At the BEEF-vdW + harmonic transition-state theory on rescaled rev-vdW-DF2 geometries and vibrations level, inward diffusion of H at the Mo(111) surface (the most weakly bound atom of an adsorbed layer of 15.5 H atoms/nm² (8 per cell), with the others left on the surface, from its most stable site up to 2.15 Å deep to that 2.15 to 4.3 Å deep, no tunneling) (remark: not checked against measurements; the saddle leads to a state with another adatom moved) shows a log10 k (k in s⁻¹) at 200 °C of 9.8, a log10 k (k in s⁻¹) at 300 °C of 10.4 and a log10 k (k in s⁻¹) at 400 °C of 10.8.

According to BEEF-vdW + harmonic transition-state theory on rescaled rev-vdW-DF2 geometries and vibrations, outward diffusion of N at the Si/Ti-terminated TiSi(210) surface (axes b < c < a, the most weakly bound atom of an adsorbed layer of 10.3 N atoms/nm² (10 per cell), with the others left on the surface, from its most stable site up to 2.15 Å deep to that on the surface) (remark: not checked against measurements; the layer reconstructs the surface, and other reconstructions may be lower) has a log10 k (k in s⁻¹) at 200 °C of -6.2, a log10 k (k in s⁻¹) at 300 °C of -2.8 and a log10 k (k in s⁻¹) at 400 °C of -0.5.

According to r²SCAN+rVV10 + harmonic transition-state theory on rescaled rev-vdW-DF2 geometries and vibrations, S out-diffusion at the Si-terminated MnP-type RhSi(011) surface (axes b < a < c, 1.3 S atoms/nm², from its most stable site 2.15 to 4.3 Å deep to that up to 2.15 Å deep) (remark: not checked against measurements; a whole plane shifted sideways, so it may depend on the slab's size; a lower route may have been missed; rough, as the saddle is mainly a motion of other atoms; the saddle leads to a state with a displaced host atom) has a log10 k (k in s⁻¹) at 200 °C of -5.7, a log10 k (k in s⁻¹) at 300 °C of -2.4 and a log10 k (k in s⁻¹) at 400 °C of -0.1.

According to r²SCAN+rVV10 + harmonic transition-state theory on rescaled rev-vdW-DF2 geometries and vibrations, outward diffusion of hydrogen at the Si/Ti-terminated C54-TiSi2(131) surface (axes a < b < c, the most weakly bound atom of an adsorbed layer of 9.5 H atoms/nm² (7 per cell), with the others left on the surface, from its most stable site 2.15 to 4.3 Å deep to that up to 2.15 Å deep, no tunneling) (remark: not checked against measurements) has a log10 k (k in s⁻¹) at 200 °C of 7.7, a log10 k (k in s⁻¹) at 300 °C of 8.7 and a log10 k (k in s⁻¹) at 400 °C of 9.3.

According to rev-vdW-DF2 + harmonic transition-state theory, F in-diffusion at Co/Si-terminated CoSi2(110) (adsorbed fluorine at 4.9 atoms per nm² (4 per cell), only the most loosely bound atom leaving the adlayer, from its most favorable surface site to its most favorable site at most 2.15 Å below the surface) (remark: not checked against measurements) has a log10 k (k in s⁻¹) at 200 °C of -30.2, a log10 k (k in s⁻¹) at 300 °C of -22.8 and a log10 k (k in s⁻¹) at 400 °C of -17.5.

At the BEEF-vdW + harmonic transition-state theory on rescaled rev-vdW-DF2 geometries and vibrations level, near-surface diffusion of atomic N into the Cu(100) slab (adsorbed nitrogen at 5.1 atoms per nm² (3 per cell), only the most loosely bound atom leaving the adlayer, from its most favorable surface site to its most favorable site at most 2.15 Å below the surface) (remark: not checked against measurements; metastable, as a structure with two adatoms bonded lies lower) shows a log10 k (k in s⁻¹) at 200 °C of -1.0, a log10 k (k in s⁻¹) at 300 °C of 1.5 and a log10 k (k in s⁻¹) at 400 °C of 3.2.

According to r²SCAN+rVV10 + harmonic transition-state theory on rescaled rev-vdW-DF2 geometries and vibrations, S migration (outward) at NbSi2(10-12) (Si termination) (absorbed S (up to 2.15 Å deep) to adsorbed, each in its lowest-energy site, 1.0 atoms/nm²) (remark: not checked against measurements; a host atom moved far off its site; metastable, as a structure with a displaced host atom lies over 1 eV lower; a lower route may have been missed; rough, as the saddle is mainly a motion of other atoms; the saddle leads to a state with a displaced host atom) has a log10 k (k in s⁻¹) at 200 °C of 10.5, a log10 k (k in s⁻¹) at 300 °C of 10.9 and a log10 k (k in s⁻¹) at 400 °C of 11.2.